Calculated properties

Formula, Symmetry, Case, Theory, IP [eV]
orthorhombic AgInSeS, I2₁2₁2₁, "(1 1 0) face, top layer AgInSe₂, then S, from the bulk band edges", hybrid DFT (HSE06), 6.14